{"compound": "ZrMnZn3Cu", "space_group": "R3m", "method": "DFT-LDA", "magnetocrystalline anisotropy (positive for an easy axis) [meV/atom]": 0.000, "magnetocrystalline anisotropy per volume (positive for an easy axis) [MJ/m³]": -0.003, "orbital moment of the most magnetic element [μB]": 0.030, "energy of mixing from ZrMnZn4 and ZrMnCu4 in the F-43m structure [meV/atom]": -22.91, "Poisson's ratio (Hill average)": 0.285, "longitudinal speed of sound in a polycrystal [km/s]": 5.455}